rhombohedral WV3Ta2 [R-3m] (-1% (11-20) biaxial strain) was studied in HSE06, where its DOS within ~0.2 eV of E_F equals 0.247 states/eV per atom, its E_strain equals 3.804 meV/atom and its mean biaxial stress (tension positive) equals -4.033 GPa.
Within LDA, monoclinic H2CdF4 [C2/m] (under an applied pressure of 2.5 GPa) is found to have a calculated smallest valence-to-conduction band gap at the same k-point of 4.784 eV.